Simulation summary

At the r²SCAN level, TiP2S6 (#146) shows a clamped-ion permittivity ε_∞ computed with the r2SCAN functional of 7.48.